{"compound": "TiSi2", "space_group": "Fddd", "system": "interstitial H, another low site, H next to 2 Si and 2 Ti, 1.50 Å from the nearest ideal Si site", "method": "r2SCAN", "remark": "not checked against measurements", "E − E_ref (no ZPE, ref. = most stable site in r2SCAN, with H adjacent to 2 Si + 2 Ti) [eV]": 0.08}
{"compound": "Al", "space_group": "Fm-3m", "system": "interstitial hydrogen (H(i)), another low-energy configuration, H with 6 neighboring Al, 1.99 Å from the closest Al site of the perfect crystal", "method": "r2SCAN", "remark": "not checked against measurements", "ZPE-uncorrected site energy measured from the r2SCAN-preferred hydrogen site (4-fold coordinated by aluminum) [eV]": 0.12}